{"compound": "amorphous SiO₂ surface with 4.1 OH groups per nm²", "system": "band of the antisymmetric deformation of CH3 bonded to N (4 modes per cell) at the reacting site after the step O-H* + O-Hf(C5H5)(NMe2)2* → (O)2Hf(C5H5)(NMe2)* + HNMe2 (earlier: HfCp(NMe2)3 binds at O-H and loses NMe2 as HNMe2), 1.5 nm² per periodic cell", "method": "rev-vdW-DF2", "remark": "such values missed their lab check in r2SCAN+rVV10; one small patch, and a learned potential made the glass; the product may have lower forms", "harmonic wavenumber (intensity-weighted mean) [cm-1]": 1445}
{"compound": "amorphous HfO2 with 6.7 OH per nm²", "system": "reaction O-H* + Hf(NMe2)4 → O-Hf(NMe2)3* + HNMe2 (Hf(NMe2)4 = tetrakis(dimethylamido)hafnium) at a full inhibitor layer of 1,2,4-triazole (bound by triazole + OH* → C2H2N3* + H2O; 4.2 per nm²), less one molecule per cell,, 1.19 nm² cell, gas at 10 Pa", "method": "transition-state theory on optB88-vdW//r²SCAN+rVV10", "remark": "not checked against measurements; from a constrained structure, not a true saddle; one patch of a glass that a learned potential made; the top may be a constrained point on the way into the layer; with estimated vibrations", "Arrhenius activation energy of the reaction from the adsorbed state (250 °C) [eV]": 0.56, "log10 of the rate constant of the reaction from the adsorbed state in s⁻¹ (250 °C)": 7.7, "log10 of the reverse rate constant in s⁻¹ (250 °C)": 3.1, "log10 of the reaction probability per collision (250 °C)": -5.9}
{"compound": "Rh", "space_group": "Fm-3m", "system": "free-standing 1.1 nm thick (111) film, 5 atomic layers, with 8 F atoms/nm² adsorbed in an ordered layer on the top face", "method": "RPBE on rescaled r²SCAN geometries", "remark": "not checked against measurements", "adsorption energy per F atom (against ½ F2, negative if bound, without zero-point energy) [eV]": -2.16}
{"compound": "bare TiN(100) versus amorphous SiO₂ with 4.1 OH per nm²", "system": "initial uptake of bis(tert-butylimido)bis(dimethylamido)molybdenum after the inhibitor bis(dimethylamino)dimethylsilane (100 Pa; a full layer wherever it stays), gas-phase precursor at a pressure of 10 Pa", "method": "transition-state theory on r²SCAN+rVV10 (no better than guessing on published processes)", "remark": "this method missed its lab check on sticking probabilities; first steps on ideal surfaces, not a film's selectivity; one patch of a glass that a learned potential made; the limits are for a further step that takes 1 s or no time; the slab has a lower form; this approach missed its lab check on selectivity; uptake on SiO2 is rough; uptake on TiN(100) may be too low", "lower limit of log10 of the uptake rate on TiN(100) over that on SiO2 (150 °C)": -7.4, "lower limit of log10 of the uptake rate on TiN(100) over that on SiO2 (250 °C)": -8.1, "upper limit of log10 of the uptake rate on TiN(100) over that on SiO2 (150 °C)": -4.9, "upper limit of log10 of the uptake rate on TiN(100) over that on SiO2 (250 °C)": -3.8}